Computed values

When LaSeS (space group Cm) is calculated with r2SCAN+SOC, the energy of mixing from LaSe2 and LaS2 in the Immm structure is 15.32 meV/atom.